First-principles data

PBE predicts that Pb3C2Ge in P3m1 (+4.5% uniaxial strain along [0001]) has a mean atomic volume of 24.3 A^3/atom. MACE-MPA-0 (machine-learned potential) predicts that tetragonal Fe1 Ni1 Pt2 in #123 (biaxially strained by +3% in the (110) plane) has a mean atomic volume of 14.3 A^3/atom. PBEsol predicts that tetragonal Ge2 Sr1 Zn2 in #139 (-1% [100] uniaxial strain) has a mean atomic volume of 19.7 A^3/atom. PBE predicts that trigonal C1 N2 Si1 Ti2 in #156 has a mean atomic volume of 9.3 A^3/atom.